First-principles data

1. ScCoC (P42/mmc), spins alternating (001) planes: r2SCAN (remark: doubtful) net magnetic moment 0.00 μB per atom
2. Ca2Pt2Al (#71), +1.5% uniaxial strain along [001], other dimensions held: LDA density of states within about 0.2 eV of the Fermi level 0.424 states/eV per atom
3. Ag5Au2 (#139), -2% biaxial strain in the (100) plane: r2SCAN (remark: doubtful: the k-mesh, or the interpolation on it, may be too coarse) density of states within about 0.2 eV of the Fermi level 0.243 states/eV per atom
4. Co6BSnPb (#216): PBEsol lattice constant a 7.521 Å, density 10.78 g/cm³, mean distance to the nearest neighbour 2.111 Å